{"compound": "PdCoTeO6", "space_group": "#163", "method": "r2SCAN+U shifted to the HSE06 gap", "refractive index at long wavelengths": 2.40, "electronic permittivity": 5.76, "refractive index at 589 nm": 2.56, "birefringence at long wavelengths": 0.249, "birefringence at 589 nm": 0.307, "Abbe number": 9.7}
{"compound": "Sr3Ag2Zn2", "space_group": "C2/m", "method": "r²SCAN", "unscreened plasma energy of free electrons [eV]": 3.48, "least unscreened plasma energy over polarisations [eV]": 2.52, "lowest plasmon [eV]": 4.31, "width of clear window above plasmon [eV]": 0.00, "plasmonic quality −ε1/ε2 at 633 nm": 1.0, "sunlight absorbed by an opaque piece [%]": 31}
{"compound": "IrAlBr6", "space_group": "#5", "method": "r2SCAN+rVV10 shifted to the HSE06 gap", "refractive index at 589 nm (nearly perpendicular to the ab plane)": 2.14, "refractive index at 589 nm (at 3° from a)": 2.26, "refractive index at 589 nm (along b)": 2.26}
{"compound": "Zn4IrY5", "space_group": "#123", "method": "r²SCAN", "bulk modulus [GPa]": 75}
{"compound": "CdCaBaAs2", "space_group": "#36", "method": "r2SCAN+rVV10", "gap slope with pressure [meV/GPa]": -37.4, "computed gap slope with log volume [eV]": 1.72, "computed least direct gap slope with log volume [eV]": -1.42, "hydrostatic bulk modulus [GPa]": 46.1}
{"compound": "Sn2Ba3P4", "space_group": "#14", "method": "r2SCAN+rVV10", "gap slope with pressure [meV/GPa]": -17.8, "computed gap slope with log volume [eV]": 0.76, "computed least direct gap slope with log volume [eV]": 0.85, "hydrostatic bulk modulus [GPa]": 42.9}
{"compound": "Al6AgLa", "space_group": "#123", "method": "r²SCAN", "interband ε2 (0.5 eV)": 86, "interband ε2 (0.75 eV)": 44, "interband ε2 (1 eV)": 34, "interband ε2 (1.25 eV)": 30, "interband ε2 (1.5 eV)": 28, "interband ε2 (2 eV)": 26}
{"compound": "Sr2NiRuO6", "space_group": "I4/m", "method": "r2SCAN+U", "log moment slope with log volume": 0.01, "hydrostatic bulk modulus [GPa]": 152}
{"compound": "NiRu4Ir", "space_group": "Amm2", "method": "r²SCAN", "states at Fermi level with spin-orbit coupling [per eV per atom]": 0.83, "cohesive energy with spin-orbit coupling [eV/atom]": 5.87}
{"compound": "La2Ge3Si", "space_group": "Imm2", "method": "r²SCAN", "formation energy [eV per atom]": -0.72}
{"compound": "monoclinic W2YKO8", "method": "r²SCAN", "bulk over shear modulus": 2.28, "longitudinal sound speed [km/s]": 4.98, "transverse sound speed [km/s]": 2.62, "mean sound speed [km/s]": 2.93, "Debye temperature [K]": 370, "minimum lattice thermal conductivity [W/(m K)]": 1.0}
{"compound": "GaSn4", "space_group": "C2/m", "method": "r²SCAN", "states at the Fermi level [per eV per atom]": 0.48}
{"compound": "(H3O)Al(H5O2)F5·2H2O", "space_group": "#7", "method": "r2SCAN+rVV10", "shear modulus [GPa]": 14.7, "Young's modulus [GPa]": 38.8, "Poisson ratio": 0.32, "density [g/cm³]": 1.96, "hydrostatic bulk modulus [GPa]": 35.1, "universal anisotropy index": 3.7}
{"compound": "K2Li3I5", "space_group": "C2/m", "method": "r2SCAN+rVV10 shifted to the HSE06 gap", "refractive index at long wavelengths": 1.85, "electronic permittivity": 3.41, "refractive index at 589 nm": 1.89, "birefringence at long wavelengths": 0.006, "birefringence at 589 nm": 0.007, "Abbe number": 27}
{"compound": "VMnCa2O6", "space_group": "#11", "method": "r2SCAN+U", "volume [Å³ per atom]": 10.9}
{"compound": "In4Y2La5", "space_group": "#10", "method": "r²SCAN", "bulk modulus [GPa]": 44}